Calculated properties

The reaction O-H* + HfCpCl3 → O-Hf(C5H5)Cl2* + HCl (HfCpCl3 = trichloro(cyclopentadienyl)hafnium) at a full inhibitor layer of acetic acid (bound by AcOH + OH* → C2H3O2* + H2O; 3.4 per nm²) on a-SiO₂ with a surface OH coverage of 4.1 per nm² (1.45 nm² supercell, gas pressure 10 Pa) was studied in transition-state theory on optB88-vdW//r2SCAN+rVV10 (remark: not checked against measurements; an unconfirmed saddle; one patch of a glass that a learned potential made; the separated products may be too high; the slab has a lower form; with estimated vibrations), where its log10(r_net / s⁻¹) per site at 150 °C, competing reactions neglected equals -8.2, its log10(r_net / s⁻¹) per site at 250 °C, competing reactions neglected equals -7.1 and its log10(r_net / s⁻¹) per site at 350 °C, competing reactions neglected equals -6.3.